Calculated properties

Crystal & Space group & Functional & E$_{form}$ [eV/atom] & expt. \\
\hline
enargite-type Cu$_{3}$PS$_{4}$ & - & vdW-DF-cx & -0.3 & - \\
CeVO4 & I41/amd & RPBE & -2.9 & - \\
H$_{3}$PO$_{4}$ & P2$_{1}$/c & DFT (PBEsol) & -1.6 & formation enthalpy -1279 kJ/mol (single crystal, 298.15 K, relative to white phosphorus) \\
Cs2HfF6 & P-3m1 & optB88-vdW & -3.7 & - \\
alpha-BeSO$_{4}$ & - & rev-vdW-DF2 & -1.9 & formation enthalpy -288.05 kcal/mol (α, 298 K) \\
tetragonal CsAuI$_{3}$ perovskite & I4/mmm & AM05 & -0.7 & - \\
α-WCl$_{6}$ & - & r2SCAN meta-GGA & -1.1 & formation enthalpy -602.5 kJ/mol (298 K) \\
Tl6SI4 & P4/mnc & r2SCANh & -0.7 & formation enthalpy -595.1 kJ/mol (298 K, EMF) \\
BaGd$_{2}$CuO$_{5}$ & Pnma & r2SCAN+D3 & -3.0 & - \\
Mn$_{2}$SiO$_{4}$ & Pnma & BEEF-vdW, with its ensemble's spread & -2.1 & formation enthalpy -2.5622 eV/atom (298 K) \\
OsO$_{4}$ & C2/c & revTPSS & -0.9 & formation enthalpy -93.4 kcal/mol (298 K, yellow form) \\
Ni2ZrAl & Fm-3m & DFT (PBE) & -0.6 & - \\
CdP$_{4}$ & P2$_{1}$/c & r2SCAN0 & -0.2 & - \\
CsB$_{3}$O$_{5}$ & P2$_{1}$2$_{1}$2$_{1}$ & r2SCAN+rVV10 & -2.6 & - \\
rock-salt PbSe & Fm-3m & r2SCAN+rVV10, corrected for spin-orbit coupling & -0.6 & formation enthalpy -99.997 kJ/mol \\
NaAl$_{11}$O$_{17}$ & P6$_{3}$/mmc & HSE06 hybrid DFT & -3.1 & - \\